Simulation summary

[DFT-r2SCAN] antipolar orthorhombic (Pbca) HfO2 with Ba on 3.12% of the cation sites and compensating vacancies on 1.56% of the O sites, clamped to the polar phase's (111) plane at -3% biaxial strain, in its own lowest orientation, one quasi-random Hf31BaO63 cell (remark: not checked against measurements): calculated bandgap energy (counting any defect levels) = 4.64 eV
[HSE06 on r2SCAN+rVV10 geometries] wurtzite-type AlN with calcium substituted on 8.33% and silicon on 8.33% of the cation sites, (0001) film, 0% biaxial strain, one Al₄₀Ca₄Si₄N₄₈ SQS (remark: this method missed its lab check): calculated bandgap energy (counting any defect levels) = 4.39 eV
[HSE06 on r2SCAN+rVV10 geometries] polar orthorhombic Hf₀.₅Zr₀.₅O₂ with Ti substituting for 6.25% of the cations, (001) film, equibiaxial strain +3%, one SQS realization (Hf₁₅Zr₁₅Ti₂O₆₄), lowest unconstrained path found for polarization switching in 32 f.u.: calculated bandgap energy (at the transition state) = 4.78 eV
[DFT-PBEsol] Sc-substituted wurtzite AlN (16.7% cation-site substitution), (0001) film, +3% biaxial strain, one Al₄₀Sc₈N₄₈ SQS (remark: the same calculation in HSE06 missed its lab check): calculated bandgap energy (counting any defect levels) = 3.12 eV